Calculated properties

Nd-doped m-Hf0.5Zr0.5O2 (P21/c), 18.8 cat% Nd, with 4.69% compensating O vacancies, stress-free, Hf13Zr13Nd6O61 SQS supercell, one configuration by r²SCAN+rVV10 (remark: not checked against measurements; a more distorted form of the stress-free monoclinic phase is lower) -> smallest of the three pseudocubic lattice parameters 5.225 Å, median of the three pseudocubic lattice parameters 5.235 Å, longest pseudocubic lattice constant 5.362 Å
antipolar orthorhombic (Pbca) HfO2 with Si on 3.12% of the cation sites and uncompensated vacancies on 3.12% of the O sites, stress-free, one quasi-random Hf31SiO62 cell by LDA (remark: not checked against measurements) -> smallest of the three pseudocubic lattice parameters 4.932 Å, median of the three pseudocubic lattice parameters 5.007 Å, longest pseudocubic lattice constant 5.175 Å